{"compound": "ScInSiO₅", "space_group": "Pnma", "method": "HSE06", "computed band gap [eV]": 4.74}
{"compound": "spinel ZnFe2O4", "space_group": "Fd-3m", "method": "HSE06", "computed band gap [eV]": 2.42, "experimental value": "band gap = 1.9 eV (spinel)"}
{"compound": "Zr₄SiB₂N₂", "space_group": "P6̄m2", "method": "r²SCAN", "computed band gap [eV]": 0.00}
{"compound": "BaIn3AlTe7", "space_group": "Pc", "method": "r2SCAN+rVV10", "computed band gap [eV]": 1.35}
{"compound": "La₂MgPtO₆", "space_group": "P2₁/c", "method": "HSE06", "computed band gap [eV]": 3.90}
{"compound": "(VO)₂(SO₄)₂·H₂O", "space_group": "P1̄", "method": "r2SCAN+U+rVV10", "computed band gap [eV]": 2.09}
{"compound": "lisiguangite (BiCuPtS₃)", "method": "HSE06", "computed band gap [eV]": 1.44}
{"compound": "Tl2Si3O7", "space_group": "P-421m", "method": "DD-r2SCANH with spin-orbit coupling", "computed band gap [eV]": 5.30}
{"compound": "SrZrTiO₅", "space_group": "C2/c", "method": "HSE06", "computed band gap [eV]": 5.32}
{"compound": "SrLa₂UO₇", "space_group": "Cmcm", "method": "PBE0", "computed band gap [eV]": 3.85}
{"compound": "(C₂F₄)₅(C₂IF₃)", "space_group": "P1", "method": "HSE06", "computed band gap [eV]": 4.95}
{"compound": "GePH₄Cl₃", "space_group": "R3m", "method": "HSE06", "computed band gap [eV]": 2.64}
{"compound": "Be₄Se₃S", "space_group": "P6₃mc", "method": "HSE06", "computed band gap [eV]": 4.17}
{"compound": "TlIn₄Al₆IrO₁₈", "space_group": "P3̄1m", "method": "r2SCANh", "computed band gap [eV]": 1.78}
{"compound": "TaO(AsO4)", "space_group": "Pca21", "method": "HSE06", "computed band gap [eV]": 5.37}
{"compound": "Cs₈BiTa₇Si₈S₄₀", "space_group": "P1", "method": "HSEsol", "computed band gap [eV]": 0.88}
{"compound": "dolomite calcium magnesium carbonate", "space_group": "R3̄", "method": "HSE06", "computed band gap [eV]": 7.21}
{"compound": "Na₅Al₃₂Ge₄", "space_group": "P4mm", "method": "r2SCAN+rVV10", "computed band gap [eV]": 0.00}
{"compound": "silica", "space_group": "P1̄", "method": "r2SCAN+rVV10", "computed band gap [eV]": 6.18, "experimental value": "SiO2 (amorphous, fused silica): band gap = 8.9 eV"}
{"compound": "Bi₂Al₄O₉", "space_group": "Pbam", "method": "r²SCAN", "computed band gap [eV]": 3.32}
{"compound": "CoSc₉Al₂Ta₃Nb₉O₄₈", "space_group": "P1", "method": "HSE06", "computed band gap [eV]": 3.18}
{"compound": "GdCrAs30Te16Se32", "space_group": "Cm", "method": "HSE06", "computed band gap [eV]": 1.01}
{"compound": "MgB2O4", "space_group": "I-4", "method": "HSE06", "computed band gap [eV]": 8.59}
{"compound": "Zn₁₄InGa₃O₂₀", "space_group": "P2₁/m", "method": "HSE06", "computed band gap [eV]": 1.62}